Task: estimate the MACE-MPA-0 (machine-learned potential) result for Ga5AlN6 (P3m1) (+1.2% biaxial strain in the (0001) plane).
Answer: volume per atom 12 Å³ per atom